Q: What does r2SCAN+rVV10 give for K3MnPu2S6 [C2/m]?
A: The sizes of spin moments (with spin-orbit coupling, Mn) is 4.43 μB, the sizes of spin moments (with spin-orbit coupling, Pu) is 4.23 μB and the net spin moment (with spin-orbit coupling) is 13.69 μB per formula unit.

Task: estimate the r2SCAN shifted to the HSE06 gap result for Tl2BiF5 [Immm].
Answer: refractive index at long wavelengths 1.80, electronic permittivity 3.24, refractive index at 589 nm 1.85, birefringence at long wavelengths 0.068, birefringence at 589 nm 0.079 and Abbe number 25

Q: What does r2SCAN meta-GGA give for tetragonal VCuAl$_{2}$ [P4/mmm]?
A: The volume is 13.6 Å³ per atom.

Q: What does r2SCAN meta-GGA give for orthorhombic ScCoIr$_{2}$B$_{2}$ [Cmmm]?
A: The mean Bader charge (Sc) is 1.68 e, the mean Bader charge (Co) is -0.04 e, the mean Bader charge (Ir) is -0.77 e and the mean Bader charge (B) is -0.05 e.